Simulation summary

According to transition-state theory with Eckart tunneling on ωB97M-V//ωB97X-D3(BJ), the gas-phase reaction Ru(C2H5)Cp(CO)2 + Si(NH2)(OSiH3)3 → Ru(NH2)Cp(CO)2 + Si(OSiH3)3(CH2CH3) (second reactant: a molecular model of an amino group on oxide; surface modeled: silicon oxynitride) (remark: not checked against measurements; part of the path wasn't followed, so the barrier may be higher) has a log10 of the ratio of reaction rate to collision rate at 100 °C in the high-pressure limit of -41.7, a log10 of the ratio of reaction rate to collision rate at 200 °C in the high-pressure limit of -34.8, a log10 of the ratio of reaction rate to collision rate at 300 °C in the high-pressure limit of -30.3 and a log10 of the ratio of reaction rate to collision rate at 400 °C in the high-pressure limit of -27.0.